Computed values

β-Si3N4(0001) surface with OH and NH densities of 6.0 and 6.0 nm⁻², respectively, reaction O-H* + SiMe3(NMe2) → O-SiMe3* + HNMe2 (SiMe3(NMe2) = (dimethylamino)trimethylsilane), 1.50 nm² of surface per supercell; ωB97M-V//r2SCAN+rVV10 (remark: r2SCAN+rVV10 missed its lab check on barriers; a higher saddle may lie on the way; the saddle covers only part of the step; the slab has a lower form); surface reaction barrier starting from the adsorbed state 0.46 eV; TS energy relative to separated reactants -0.43 eV
amorphous Al2O3 with 7.2×10¹⁴ OH/cm², reaction O-H* + butanal → O-(butanal·H)*, 1.11 nm² of surface per supercell; r2SCAN+rVV10 (remark: this method missed its lab check on barriers; includes a surface proton's move; one patch of a glass that a learned potential made; other bonds change too; the slab has a lower form); surface reaction barrier starting from the adsorbed state 1.01 eV
low-cristobalite SiO2(101) carrying 4.9 single silanol (≡Si–OH) sites per nm², etch step (*CH2)2(*O)SiF + HF(g) → (*CH2)2SiF2 + *OH (HF breaking the Si-O back bond; CH2 in place of two of the site's O neighbours), simulation box with 1.63 nm² in-plane area; rev-vdW-DF2//r2SCAN+rVV10 (remark: r2SCAN+rVV10 missed its lab check on barriers); E_act (adsorbed reactants → TS) 1.73 eV; barrier height relative to the separated reactants 1.09 eV; reverse activation energy 1.22 eV
Si(100)-(2×1) with Cl-Si-Si-Cl surface dimers (one Cl per dimer atom), reaction Cl* + aniline → NHPh* + HCl, 1.18 nm² of surface per supercell; r2SCAN+rVV10 (remark: this method missed its lab check on barriers; the saddle may be that of another motion); surface reaction barrier starting from the adsorbed state 0.85 eV; TS energy relative to separated reactants 0.46 eV
Ge(100)-(2×1), with one H on each dimer atom, reaction Ge-H* + Hf(NEtMe)4 → Ge-Hf(NEtMe)3* + HNEtMe (ligand exchange on a hydrogen-ended surface), 1.28 nm² cell; HSE06-D3(BJ)//r2SCAN+rVV10 (remark: not checked against measurements; a lower path may exist); barrier height referenced to the adsorbed state 0.37 eV; transition state energy with respect to the isolated reactants -0.66 eV; barrier for the back reaction of the adsorbed products 0.53 eV; overall energy barrier including desorption (largest rise from any state to a later one) 0.37 eV
bare TiN(100) surface, reaction MoCp2H2 → C10H11Mo* + H* (by C-H scission, with the H going to the surface's N; MoCp2H2 = bis(cyclopentadienyl)dihydridomolybdenum), 1.16 nm² of surface per supercell; rev-vdW-DF2//r2SCAN+rVV10 (remark: r2SCAN+rVV10 missed its lab check on barriers; a higher saddle may lie on the way; crowded by its periodic images; the adsorbed molecule has a nearly broken bond); surface reaction barrier starting from the adsorbed state 1.24 eV
hydroxylated monoclinic HfO2(-111) with 2.3 terminal and 2.3 bridging OH/nm², reaction O-H* + Ru(EtCp)2 → O-Ru(EtCp)* + EtCpH (first ligand exchange), slab model with a 1.31 nm² lateral cell; r2SCAN+rVV10 (remark: this method missed its lab check on barriers; the reference surface relaxed to a lower form); barrier height referenced to the adsorbed state 1.98 eV; transition state energy with respect to the isolated reactants 0.90 eV; barrier for the back reaction of the adsorbed products 0.39 eV; overall energy barrier including desorption (largest rise from any state to a later one) 2.99 eV
Si0.75Ge0.25(001)-(2×1):H, with the reaction site excluded from the H coverage, reaction Cl* + H* → HCl(g) (recombinative desorption) at neighbouring atoms of two dimers in one row (Si-Cl and Si-H), slab model with a 2.41 nm² lateral cell; HSE06-D3(BJ)//r2SCAN+rVV10 with a ωB97M-V cluster correction (remark: r2SCAN+rVV10 missed its lab check on barriers; a lower path may exist; one random arrangement of the alloy; the saddle may be that of another motion); activation energy 3.26 eV; barrier for the back reaction of the adsorbed products 0.05 eV; overall energy barrier including desorption (largest rise from any state to a later one) 3.26 eV
AlN(0001) with 0.75 ML NH2 and 0.25 ML NH3 on the surface Al atoms, after the reaction N-H* + MoO2Cl2 → N-MoO2Cl* + HCl, reaction MoO2Cl* + H2 → MoHO2* + HCl, 1.00 nm² of surface per supercell; r2SCAN+rVV10 (remark: not checked against measurements; the polar slab has an unscreened field; the precursor's own reaction is doubtful; the reference surface relaxed to a lower form); surface reaction barrier starting from the adsorbed state 1.49 eV; TS energy relative to separated reactants 1.40 eV; ΔE, separated reactants → separated products 1.84 eV; annealed-surface reaction energy, separated reactants to separated products 1.57 eV
bare IrO2(110) surface, etch step CH3Cl(g) → CH3 (on 1 Ir) + Cl (on 1 Ir) (CH3Cl breaking its C-Cl bond), periodic surface cell, 1.20 nm² in area; r2SCAN+rVV10 (remark: not checked against measurements); E(TS) − E(adsorbed state) 0.88 eV; TS energy relative to separated reactants -0.73 eV; reverse activation energy 1.81 eV
methyl-terminated OSG (SiCOH) with Me/Si = 1.0 (Si22C22O33H66 cell), reaction Si-O + HCl → Si-Cl + H-O of one molecule with one Si-O bond, at the bond site of the lowest-energy saddle point identified; PBE0-D3(BJ) on r2SCAN+rVV10 geometries (remark: barely checked against measurements; the glass is a bond-switching model; probably about 0.2 eV too low, to judge by coupled cluster on molecules); activation barrier ΔE‡ referenced to the molecule's most stable precursor state at the bond 1.30 eV
clean Si0.5Ge0.5(001)-(2×1), reaction SiH4(g) → SiH3* + H* (dissociative adsorption) at the two atoms of one dimer (bare Si and bare Si), slab model with a 2.46 nm² lateral cell; rev-vdW-DF2//r2SCAN+rVV10 (remark: r2SCAN+rVV10 missed its lab check on barriers; one random arrangement of the alloy); barrier height referenced to the adsorbed state 0.48 eV; transition state energy with respect to the isolated reactants 0.04 eV; reverse activation energy 1.96 eV; Ea,overall (largest energy increase from any state to a later one) 0.48 eV
fluorinated β-Ga2O3(010) with 11.6 F/nm², ligand transfer F* + AlCl2(CH3) → Cl* + AlFCl(CH3), which hands Cl to a top Ga atom (originally bonded to 3 F and 2 O), periodic surface cell, 1.37 nm² in area; RPBE//r2SCAN+rVV10 (remark: r2SCAN+rVV10 missed its lab check on barriers; a higher saddle may lie on the way; a lower path may exist; the surface is metastable, as it has a lower form); E(TS) − E(adsorbed state) 1.04 eV; TS energy relative to separated reactants -0.08 eV; ETS − E_products(ads) 0.61 eV; overall barrier including desorption (largest rise from any state to a later one) 1.04 eV
bare Ru(0001), reaction RuCp2 → Ru(C5H5)* + C5H5* (dissociative adsorption), 1.01 nm² cell; RPBE//r2SCAN+rVV10 (remark: r2SCAN+rVV10 missed its lab check on barriers; a higher saddle may lie on the way; crowded by its periodic images; the saddle covers only a later part of the step; the saddle may be that of another motion); activation energy relative to the initial point of the path 0.11 eV; transition state energy with respect to the isolated reactants 0.07 eV; reverse activation energy 0.71 eV
β-ZrF4(-111), ligand transfer F* + Hacac → acac* + HF, which hands acac to a top Zr atom (originally bonded to 6 F), 1.80 nm² cell; RPBE//r2SCAN+rVV10 (remark: r2SCAN+rVV10 missed its lab check on barriers; a higher saddle may lie on the way; the barrier may be largely the molecule's release from another site); E(TS) − E(adsorbed state) 1.07 eV; TS energy relative to separated reactants 0.95 eV; ETS − E_products(ads) 0.09 eV; overall barrier including desorption (largest rise from any state to a later one) 1.07 eV
Mo (110), bare, reaction MoOCl4 → MoOCl3* + Cl* at a full inhibitor layer of acetylacetone (enol) (bound by Hacac → C5H7O2* + ½ H2; 3.3 per nm²), 1.54 nm² of surface per supercell; optB88-vdW//r2SCAN+rVV10 (remark: not checked against measurements; an unconfirmed saddle; the adsorbed precursor is ionized, so this holds only at about one per cell); surface reaction barrier starting from the adsorbed state 1.05 eV
bare Cu(111) facet, reaction F* + H* → HF (ligand's removal by adsorbed hydrogen; following HF → F* + H*), slab model with a 0.88 nm² lateral cell; rev-vdW-DF2//r2SCAN+rVV10 (remark: not checked against measurements); activation energy 1.05 eV; barrier for the back reaction of the adsorbed products 0.88 eV
Cu2O(100) slab with 5.6 bridge-bonded OH per nm² (native Cu oxide model), reaction RuCpEt(CO)2 → Ru(C5H5)(CO)2* + Et* (RuCpEt(CO)2 = dicarbonyl(cyclopentadienyl)(ethyl)ruthenium), 1.43 nm² of surface per supercell; rev-vdW-DF2//r2SCAN+rVV10 (remark: r2SCAN+rVV10 missed its lab check on barriers; the saddle covers only part of the step); surface reaction barrier starting from the adsorbed state 1.34 eV; TS energy relative to separated reactants 0.68 eV
vitreous Al2SiO5, reaction Si-O + H2O → Si-OH + H-O of one molecule with one Si-O bond, reaction at Si in 4-fold O coordination, cleaving a representative 1.66 Å bond to O that is linked to 1 Si and 2 Al at 106° and 116° to the cleaved bond; r2SCAN+rVV10 (remark: barely checked against measurements; a learned potential made the glass; other bonds change too; probably about 0.2 eV too low, to judge by coupled cluster on molecules; the search is unsure in glasses with a metal; the highest of 2 saddles; includes the molecule's move from another atom, where it may react more easily; the attacked bond doesn't fully break; a higher saddle may lie on the way); activation barrier ΔE‡ referenced to the molecule's most stable precursor state at the bond 2.17 eV
W(110) with a terrace I density of 0.9 per nm², etch step *WI3 + *I → WI4(g) (the W is an adatom, and takes I from the terrace), periodic surface cell, 1.13 nm² in area; RPBE//r2SCAN+rVV10 (remark: not checked against measurements; a lower path may exist; no saddle was found; the initial surface has a lower form; the open-shell product is less sure); activation energy 5.30 eV
otherwise H-covered Si(001)-2×1, reaction Ge2H6(g) → GeH3* + GeH3* (dissociative adsorption; GeH3 goes to the Si atom and GeH3 to the C atom) at the two atoms of one dimer (bare Si and bare C), 2.36 nm² cell; RPBE//r2SCAN+rVV10 (remark: r2SCAN+rVV10 missed its lab check on barriers); barrier height referenced to the adsorbed state 0.74 eV; transition state energy with respect to the isolated reactants 0.94 eV; Ea,overall (largest energy increase from any state to a later one) 0.94 eV
clean Si(001)-2×1, reaction Si2H6(g) → Si2H5* + H* (dissociative adsorption; Si2H5 goes to the Sb atom and H to the Si atom) at the two atoms of one dimer (bare Si and bare Sb), 2.36 nm² cell; r2SCAN+rVV10 (remark: this method missed its lab check on barriers; the saddle covers only part of the step); barrier height referenced to the adsorbed state 0.34 eV; transition state energy with respect to the isolated reactants -0.29 eV
Pt(111) with a terrace Cl density of 5.6 per nm², etch step *PtCl3 + *Cl → PtCl4(g) (the Pt is an adatom, and takes Cl from the terrace), periodic surface cell, 1.07 nm² in area; r2SCAN+rVV10 (remark: not checked against measurements; a higher saddle may lie on the way; its electronic state is in doubt); activation energy 0.56 eV; ETS − E_products(ads) 0.43 eV
H-covered silicon (001) surface with 2×1 periodicity, apart from the reaction site, containing one Sn atom in the nearest like top-layer site not bonded to the reaction site, reaction SiHCl3(g) → SiHCl2* + Cl* (dissociative adsorption) at the two atoms of one dimer (bare Si and bare Si), slab model with a 2.36 nm² lateral cell; RPBE//r2SCAN+rVV10 (remark: r2SCAN+rVV10 missed its lab check on barriers); barrier height referenced to the adsorbed state 0.30 eV; transition state energy with respect to the isolated reactants 0.45 eV; reverse activation energy 2.02 eV; Ea,overall (largest energy increase from any state to a later one) 0.45 eV